Compound, System, Theory, Remark, Result
"amorphous Si2N2O surface with 1.7 NH2/nm², 3.4 OH/nm² and 3.4 NH/nm²", "etch step (*NH)(*O)SiF2 + HF(g) + HF(g) → (*NH)SiF3 + *OH + HF(g) (HF breaking the Si-O back bond, with a second HF as the proton's relay; once the site has reacted with 1 HF), at the Si that starts bonded to F at 1.58, F at 1.60, O at 1.62 and N at 1.68 Å, whose 1.62 Å bond breaks, 1.18 nm² cell", r2SCAN+rVV10, "one patch of a glass that a learned potential made; one site of one small amorphous model; the surface is metastable, as it has a lower form", "highest occupied level of the slab (before the step, relative to vacuum) -5.51 eV; lowest unoccupied level of the slab (before the step, relative to vacuum) -1.11 eV"
boron interstitial at the coincident-site interface joining B20 CoSi(001) to the Ti-terminated TiN(111) face, "one solute atom per 1.15 nm², matched at 6:15 surface cells, rotated by 0°, TiN strained by 1.5% and -2.4%", r2SCAN meta-GGA, "not checked against measurements; an idealized interface, with no sites tried inside the TiN; r2SCAN probably overstates its magnetism; the host has moments that may be an artifact; the interface was relaxed in a higher electronic state; the conductor would break within itself first", free-surface segregation energy from an interstitial site in bulk CoSi (negative if bound) (solute on the CoSi fracture surface) -1.88 eV